Simulation summary

| crystal | space group | case | method | remark | principal ¹⁷O hyperfine value (smallest in size) [MHz] | principal ¹⁷O hyperfine value (middle in size) [MHz] | principal ¹⁷O hyperfine value (largest in size) [MHz] | core-polarization part of the isotropic ¹⁷O hyperfine coupling [MHz] |
|---|---|---|---|---|---|---|---|---|
| HfSiO<sub>4</sub> | I4<sub>1</sub>/amd | pair made of substitutional F on the O site and substitutional P on the Si site, charge +1, spin 1/2, about Cs symmetry, nucleus: O with 1 Si at 1.65 Å and 2 Hf at 2.16 to 2.24 Å, 2.57 Å from the atom with the most spin | HSE06 hybrid DFT | this charge is never the stable one | -25.1 | -25.2 | -55.8 | 7.64 |
| β-Ga<sub>2</sub>O<sub>3</sub> | - | pair made of substitutional Be on the Ga site and substitutional In on the Ga site, charge 0, spin 1/2, on the Ga site with 4 O at a mean 1.84 Å and the Ga site with 6 O at a mean 2.00 Å, about C1 symmetry, nucleus: O with 1 Be at 1.61 Å and 2 Ga at 1.83 to 1.94 Å, 2.55 Å from the atom with the most spin | HSE06 hybrid DFT | - | 1.32 | 1.46 | -26.1 | 7.55 |
| monoclinic ZrO2 | P21/c | C on O's site next to Si on Zr's site, charge +3, spin 1/2, on the O site with 3 Zr at a mean 2.09 Å, about C1 symmetry, nucleus: O with 1 C at 1.33 Å and 2 Zr at 2.13 to 2.35 Å, 1.33 Å from the atom with the most spin | HSE06 hybrid DFT | - | 3.24 | 4.46 | -60.3 | 16.5 |
| MgO (magnesium oxide) | - | pair made of substitutional Sc on the Mg site and substitutional Sc on the Mg site, charge 0, spin 1, about D2h symmetry, nucleus: O with 6 Mg at 2.08 to 2.11 Å, 4.7 Å from the atom with the most spin, mean of 2 alike | HSE06 hybrid DFT | - | -0.88 | -0.89 | -1.28 | 0.02 |
| cassiterite (SnO<sub>2</sub>) | - | pair made of substitutional Al on the Sn site and substitutional Ta on the Sn site, charge +1, spin 1/2, about Cs symmetry, nucleus: O with 1 Al at 2.03 Å and 2 Sn at 2.21 to 2.25 Å, with the most spin | HSE06 hybrid DFT | - | 74.2 | 75.9 | -311 | 111 |
| corundum (Al<sub>2</sub>O<sub>3</sub>) | - | substitutional Cr on the Al site, charge +2, spin 1/2, about C1 symmetry, nucleus: O with 1 Cr at 1.82 Å and 3 Al at 1.92 to 2.07 Å, 1.82 Å from the atom with the most spin | HSE06 hybrid DFT | - | 7.90 | 14.2 | -23.2 | 3.03 |
| monoclinic HfO2 | P21/c | Ca on Hf's site next to N on O's site, charge 0, spin 1/2, on the O site with 3 Hf at a mean 2.08 Å, about C1 symmetry, nucleus: O with 3 Hf at 2.02 to 2.12 Å, 2.61 Å from the atom with the most spin | HSE06 hybrid DFT | - | -1.56 | -1.80 | -9.78 | 1.83 |
| low quartz (SiO<sub>2</sub>) | - | pair made of substitutional Hf on the Si site and substitutional S on the O site, charge -1, spin 1/2, about C1 symmetry, nucleus: O with 1 Si at 1.59 Å and 1 Hf at 1.94 Å, 1.94 Å from the atom with the most spin | HSE06 hybrid DFT | this charge is never the stable one | -8.06 | -8.81 | -12.5 | 0.57 |
| ordered Hf<sub>0.5</sub>Zr<sub>0.5</sub>O<sub>2</sub> | Pc | pair made of substitutional Si on the Hf site and an O vacancy, polar orthorhombic phase, Hf and Zr in alternate (001) planes, charge +1, spin 1/2, on the O site with 2 Hf and 2 Zr at a mean 2.19 Å, about C1 symmetry, nucleus: O with 2 Zr at 2.03 to 2.18 Å and 1 Hf at 2.09 Å, 3.5 Å from the atom with the most spin | HSE06 hybrid DFT | this charge is never the stable one | -2.94 | -3.00 | -10.6 | 1.83 |
| cubic Y<sub>2</sub>O<sub>3</sub> | Ia-3 | substitutional Ni on the Y site, charge -2, spin 1/2, on the Y site with 6 O at a mean 2.28 Å, about C1 symmetry, nucleus: O with 4 Y at 2.25 to 2.31 Å, 3.64 Å from the atom with the most spin | HSE06 hybrid DFT | - | 2.21 | 2.45 | 3.59 | -0.39 |
| ZrSiO4 | I41/amd | Al on Si's site next to interstitial H, charge -1, spin 1/2, about C1 symmetry, nucleus: O with 1 H at 0.98 Å, 1 Al at 1.78 Å and 2 Zr at 2.25 to 2.35 Å, 2.25 Å from the atom with the most spin | HSE06 hybrid DFT | this charge is never the stable one | 1.79 | 5.46 | 5.81 | -0.09 |
| hexagonal La<sub>2</sub>O<sub>3</sub> | P-3m1 | substitutional Sc on the La site, charge +1, spin 1/2, about Cs symmetry, nucleus: O with 1 Sc at 2.01 Å and 3 La at 2.45 to 2.62 Å, 3.01 Å from the atom with the most spin, mean of 2 alike | HSE06 hybrid DFT | - | 1.71 | 1.90 | -20.8 | 6.43 |